DFT results

one-shot HSE06 on r2SCAN+rVV10 orbitals and geometries run on a free-standing (001) film of 6 cation layers cut from monoclinic (P21/c) ZrO2, 2×1 cell, bare, doped with 1 Al for Zr and 1 F for O per 54 Å² cell, dopants in the outermost cation layer (remark: not checked against measurements) finished: doping energy per Al atom with corundum Al2O3 and HF as reservoirs, forming monoclinic ZrO2 and H2O = -1.370 eV per Al
r2SCAN on r2SCAN+rVV10 geometries run on vacuum-separated HfO2 (-111) slab containing 6 cation layers and constructed from the monoclinic structure (space group P21/c), with 2 H2O taken up on each face, doped with 1 Al for Hf and 1 interstitial H per 44 Å² cell, dopants in the outermost cation layer (remark: not checked against measurements) finished: ΔE_sol(Al) (corundum + H2O in, monoclinic HfO2 out) = 0.260 eV per Al